Computed values

## Zr₄Au₃ (I4/mmm)
r2SCAN meta-GGA results
bulk modulus: 131 GPa